PET-MAD-S 1.6 (machine-learned potential) run on CaLaSn [P6₃/mmc] (remark: doubtful: the cell and its end members may not have kept one structure) finished: mixing energy relative to La₂Sn and Ca₂Sn in the P63/mmc structure = 43.34 meV/atom